Computed values

| formula | symmetry | system | functional | result |
|---|---|---|---|---|
| CdMg3S4 | No. 215 | - | HSE | magnetization M 0.0 Bohr magnetons per atom |
| InCa2SbN4 | No. 31 | temperature: 300, grain: 20, mass of: Ca, mass: 24.3 | Boltzmann equation in the hybrid HSE06, with Ca's mass set to 24.3 | orientationally averaged κph at room temperature from the BTE with HSE06 force constants and an artificial mass for one element 19.51 W/(m K); maximum directional κ_lat at room temperature from the phonon BTE with HSE06 force constants and an artificial mass for one element 26.02 W/(m K); lattice thermal conductivity along the least conductive direction at room temperature (BTE, HSE06, atomic mass of one element changed) 12.15 W/(m K); HSE06 BTE anisotropy factor of κ_lat (max/min over directions) at room temperature with the mass of one atomic species changed 2.14; average κL without isotope scattering at room temperature (HSE06 BTE, one element's mass modified) 19.73 W/(m K); average fractional linewidth Γ/ω at room temperature from the HSE06 phonon BTE with a fictitious mass for one atomic species 0.85 % |
| CaSiTeO6 | No. 149 | - | HSE | theoretical minimum direct band gap 5.91 eV; calculated density 4.55 g/cm³; decomposition energy ΔEd (compound minus competing phases) 14 meV/atom |
| Mo2ScO6 | No. 4 | - | r2SCAN+U | modulus of rigidity 96 GPa; E-modulus 250 GPa |